Simulation summary

When an N atom (in C8H24N4Ta; bonded to 2 C and Ta, and to Ru of the surface; one of 3 alike) of the adsorbed product of the step Ta(NMe2)5 → Ta(NMe2)4* + NMe2* on Ru(0001) (clean surface) (coverage 0.99 per nm²) is calculated with r2SCAN on r2SCAN+rVV10 geometries (remark: the product may have lower forms), the ground-state q_Bader(N) is -1.18 e, the Bader atomic charge q(N) in the core-hole final state, hole charge counted is -1.18 e, the number of electrons gained by the adsorbate on core-hole formation from Bader analysis, which overestimates the charge transfer is 0.76 and the highest minus lowest initial-state N 1s core-level shift (CLS) among like atoms is 0.06 eV.
When the seventh intermediate in the aqueous cleavage of the Si-N bond of Si(NH2)3-NHSi(NH2)3 (a cluster model of silicon nitride) by HF with H3O⁺ (3 further explicit waters, etchant at 1 mol/L, its parts already together, associative path; at this point: adduct) is calculated with ωB97M-V/SMD//B3LYP-D4, the Wiberg bond order between the central Si and the leaving N is 0.44, the IAO partial charge of the central Si is 1.78 e and the net atomic charge of the leaving N from IAO population analysis is -0.93 e.
We ran RPBE on the fcc Cu(111) – a-W₂C – fcc Cu(111) junction, a-W₂C melt-quenched and about 10 Å thick (the lowest in energy of 3 small samples, listed from the bottom up, close-packed rows parallel, the two leads twinned) (remark: the same calculation in r2SCAN missed its lab check; a learned potential made the glass) and found that its rigid work of separation at the weakest rigid cut is 2.25 J/m^2, its work of separation after relaxation at the weakest rigid cleavage plane is 2.06 J/m^2, its rigid W_sep at the lower Cu/W₂C interface is 2.57 J/m^2 and its rigid work of separation between the W₂C and the upper Cu is 2.65 J/m^2.
We ran r2SCAN ΔSCF on r2SCAN+rVV10 geometries on a C atom (in a molecule with no bond to the surface; bonded to H, C and N; one of 2 alike) of intact adsorbed imidazole on OH-terminated amorphous SiO₂ (4.1 OH nm⁻²) (coverage 0.69 per nm²) (remark: not checked against measurements; one small patch, and a learned potential made the glass; the surface is metastable, as it has a lower form) and found that its core-level C 1s binding-energy shift (relative to C bonded to H, C and N in gaseous imidazole, 1.37 and 1.37 Å from its heavy neighbours) is -0.06 eV, its initial-state part of the C 1s shift (relative to C bonded to H, C and N in gaseous imidazole, 1.37 and 1.37 Å from its heavy neighbours) is 0.72 eV and its final-state (screening) part of the C 1s shift (relative to C bonded to H, C and N in gaseous imidazole, 1.37 and 1.37 Å from its heavy neighbours) is -0.78 eV.
When the surface reaction SiH₂F_ads → SiH₂_ads + F_ads on single-crystal Mo(321) is calculated with r2SCAN+rVV10//rev-vdW-DF2 (remark: the same calculation in rev-vdW-DF2 missed its lab check), the E_a from the adsorbed reactant is 0.77 eV.
We ran HSE06 on r2SCAN geometries on a Zn atom (bonded to 4 O at 1.95 to 2.12 Å) in a-InGaZnO (In:Ga:Zn = 3:1:2) (defect-free, quenched sample 3) (remark: such values missed their lab check; a learned potential made the glass) and found that its electric quadrupole interaction constant C_Q(⁶⁷Zn) is 34.1 MHz.
When the gas-phase dissociation AlH(OH)2⁺ → AlH(OH) + OH⁺ is calculated with ωB97M-V//ωB97X-D3(BJ) (remark: not checked against measurements; a structure keeps a stray imaginary mode), the dissociation energy D_0 is 7.86 eV.
We ran r2SCAN-D4/SMD//B3LYP-D4 with no outer waters on the aqueous conversion of [Pt(C6H5N3)(OH)(H2O)2]⁺ (square planar, singlet, ligand bound by 1 ring N, protonated at ring N) to [Pt(C6H4N3)(H2O)3]⁺ (square planar, singlet, ligand bound by 1 ring N) (balanced by liquid water; ligand, in any protonation state: benzotriazole) (remark: not checked against measurements) and found that its change in standard Gibbs free energy at 25 °C is 14.2 kJ mol⁻¹.
When CF₂ adsorbed on the hydroxylated (-111) surface of monoclinic HfO₂ carrying 2.3 terminal OH, 2.3 bridging OH and 2.3 H₂O per nm² (coverage 0.76 per nm², reacted: split into CF (on O) and F (on Hf), 1 C-F bond opened) is calculated with ωB97M-V//r2SCAN+rVV10 (remark: not checked against measurements; other products may be lower), the reactive adsorption energy relative to the gas-phase molecule (negative = exothermic) is -2.12 eV.
We ran LAK on LaNi₉Si₂ (I4₁/amd) (r2SCAN structure) and found that its ρλ along the a axis at constant λ is 28.3 ×10⁻¹⁶ Ω m², its ρ₀λ product along c (constant mean free path approximation) is 12.2 ×10⁻¹⁶ Ω m² and its ρ_0λ from the directionally averaged conductivity in the constant-mean-free-path approximation is 19.7 ×10⁻¹⁶ Ω m².
We ran LAK + Landauer transport on Si solute at the fcc Rh Σ3 (111)[1-10] STGB (coherent twin) (substituting for Rh, 5.33 solute atoms per nm²) (remark: the same calculation in r2SCAN missed its lab check on pure metals' clean boundaries; may not be converged) and found that its Δγ_GB (specific resistance change from the clean GB) is 0.312 fΩ m², its specific resistance is 0.379 fΩ m², its electron reflection coefficient R (mean) is 45.8 % and its Landauer conductance per unit area is 1.208 ×10¹⁵ S/m².
When a gain peak (mostly the antisymmetric N-H stretch of weakly hydrogen-bonded NH2 bonded to Si) in the infrared difference spectrum (after less before, reacting groups only, field normal to the surface, 20 cm-1 line width) of the step N-H* + SiMe2(NMe2)2 → N-SiMe(NMe2)2* + CH4 on β-Si₃N₄(0001) surface terminated with 6.0 NH₂ and 6.0 NH per nm² (1.5 nm² cell) is calculated with r2SCAN+rVV10 (remark: such values missed their lab check in r2SCAN+rVV10; the product may have lower forms), the harmonic wavenumber is 3582 1/cm.
We ran DD-PBE0 on HSE06 geometries on an Y interstitial in c-Si (charge +2, spin 1/2, about C3v symmetry, nucleus: Si with 4 Si at 2.35 Å, 5.99 Å from the atom with the most spin, mean of 3 alike) (remark: the isotropic part lacks core polarization) and found that its isotropic hyperfine interaction with the ²⁹Si nucleus is -16.8 MHz and its ²⁹Si anisotropic HFCC A_aniso (A∥ = A_iso + 2A_aniso) is -0.65 MHz.
When the gas-phase dissociative ionization e⁻ + GeClI2 → GeI2⁺ + Cl + 2 e⁻ is calculated with B2GP-PLYP-D3(BJ)//ωB97X-D3(BJ) (remark: not checked against measurements), the minimum energy thermochemically required for the reaction at 0 K is 11.05 eV.
We ran PBE0-D3(BJ)//ωB97X-D3(BJ) on gaseous Ti(NH2)(NMe2)2 (name: amidobis(dimethylamido)titanium) (remark: not checked against measurements; a ground state's spin is unsure; the ion is at best metastable) and found that its electron affinity (adiabatic) is 0.01 eV and its negative-ion vertical detachment energy is 0.48 eV.
We ran CCSD(T)//PBE0-D3(BJ) on the gas-phase reaction P(tBu)3 → P(tBu)2 + tBu and found that its BDE at 298 K is 231.1 kJ mol⁻¹.